DFT results

According to r2SCAN+rVV10, stannous phosphite (SnHPO3) in Cc has a theoretical density of 3.94 g/cc, an E_hull (compound itself excluded from the hull) of 6 meV per atom and an atomisation energy per atom of 4.65 eV per atom.
At the DFT (r2SCAN) level, Ta5NbIr4Pt2Al4Sb2 in C222 shows a theoretical density of 12.35 g/cc and an atomisation energy per atom of 6.57 eV per atom.
At the r2SCAN+rVV10 level, Cs2HgCd2Te4 in Ibam shows a theoretical density of 5.84 g/cc and an atomisation energy per atom of 2.45 eV per atom.
At the r2SCAN+rVV10 level, Pt2BiSb in P-6m2 shows a theoretical density of 13.79 g/cc, an E_hull (compound itself excluded from the hull) of 26 meV per atom, an atomisation energy per atom of 4.73 eV per atom and a D(EF) of 0.46 per eV per atom.
At the DFT (r2SCAN) level, Hf7B10N2 in P-3m1 shows a theoretical density of 11.81 g/cc, an E_hull (compound itself excluded from the hull) of 12 meV per atom, an atomisation energy per atom of 7.34 eV per atom and a D(EF) of 0.12 per eV per atom.
At the DFT (r2SCAN) level, MgBeS2 in I-42d shows a theoretical density of 2.23 g/cc, an E_hull (compound itself excluded from the hull) of 63 meV per atom and an atomisation energy per atom of 4.24 eV per atom.
At the DFT (r2SCAN) level, TaTeCl3 in P2/c shows a theoretical density of 4.80 g/cc, an E_hull (compound itself excluded from the hull) of 22 meV per atom and an atomisation energy per atom of 4.06 eV per atom.
According to DFT (r2SCAN), ZnAlBO4 in Pnma has a theoretical density of 4.52 g/cc, an E_hull (compound itself excluded from the hull) of 42 meV per atom and an atomisation energy per atom of 5.82 eV per atom.
At the r2SCAN+rVV10 level, Pt9Te7 in R3m shows a theoretical density of 12.85 g/cc, an E_hull (compound itself excluded from the hull) of 99 meV per atom, an atomisation energy per atom of 4.76 eV per atom and a D(EF) of 0.46 per eV per atom.
At the DFT (r2SCAN) level, SrVSi2O6 in C2/c shows a theoretical density of 4.09 g/cc, an E_hull (compound itself excluded from the hull) of 6 meV per atom and an atomisation energy per atom of 6.26 eV per atom.
At the r2SCAN+rVV10 level, caesium peroxide (Cs2O2) in Immm shows a theoretical density of 4.86 g/cc, an E_hull (compound itself excluded from the hull) of -88 meV per atom and an atomisation energy per atom of 3.04 eV per atom. When it is measured, the density is 4.74 g/cm³ (powder, X-ray density).
At the r2SCANh level, Ca6MgCu5PbP5 in P-62m shows a theoretical density of 4.36 g/cc and an E_hull (compound itself excluded from the hull) of 84 meV per atom.
According to revTPSS, Mg2Ir in I4/mmm has a theoretical density of 8.10 g/cc and a D(EF) of 0.31 per eV per atom.
According to vdW-DF-cx, dithallium sulfide (Tl2S) in R3m has a theoretical density of 8.15 g/cc, an E_hull (compound itself excluded from the hull) of 20 meV per atom and a D(EF) of 0.04 per eV per atom. Experimentally, Tl2S (R-3) has a density of 8.39 g/cm³ (298 K).
At the DFT (r2SCAN) level, Ti2TaO3 in P4/mmm shows a theoretical density of 7.76 g/cc, an atomisation energy per atom of 6.83 eV per atom and a D(EF) of 0.62 per eV per atom.
At the DFT (r2SCAN) level, Cs2Hf4Sb4ON in P4/mmm shows a theoretical density of 7.27 g/cc, an E_hull (compound itself excluded from the hull) of 7 meV per atom, an atomisation energy per atom of 4.94 eV per atom and a D(EF) of 0.15 per eV per atom.
According to DFT (r2SCAN), Ag3ScI6 in P31m has a theoretical density of 4.96 g/cc, an E_hull (compound itself excluded from the hull) of 60 meV per atom and an atomisation energy per atom of 2.72 eV per atom.
At the r2SCAN+rVV10 level, Ag2GeS3 in Cmc2_1 shows a theoretical density of 4.85 g/cc, an E_hull (compound itself excluded from the hull) of 13 meV per atom and an atomisation energy per atom of 3.55 eV per atom. In the lab, Ag2GeS3 (Cmc21) shows a density of 4.828 g/cm³ (orthorhombic, calculated from lattice parameters, X-ray).
At the DFT (r2SCAN) level, LiSiSe2 in P-1 shows a theoretical density of 3.53 g/cc, an E_hull (compound itself excluded from the hull) of -6 meV per atom and an atomisation energy per atom of 3.69 eV per atom.
According to r2SCANh, LiCu7Mo3O16(ClO4) in Pm has a theoretical density of 4.36 g/cc and an E_hull (compound itself excluded from the hull) of 73 meV per atom.
According to DFT (r2SCAN), Ti13Mo4Pt15N6 in Pm-3m has a theoretical density of 12.96 g/cc, an atomisation energy per atom of 6.19 eV per atom and a D(EF) of 0.519 per eV per atom.
At the SCAN level, Nb2Mn4Si5 in Ibam shows a theoretical density of 6.28 g/cc and a D(EF) of 0.45 per eV per atom.
According to DFT (r2SCAN), Zn2Ge3Ta2O13 in P-1 has a theoretical density of 7.30 g/cc, an E_hull (compound itself excluded from the hull) of 67 meV per atom and an atomisation energy per atom of 5.55 eV per atom.
According to DFT (r2SCAN), Ni4IrPd3 in P4/mmm has a theoretical density of 12.04 g/cc, an E_hull (compound itself excluded from the hull) of 72 meV per atom, an atomisation energy per atom of 4.70 eV per atom and a D(EF) of 1.09 per eV per atom.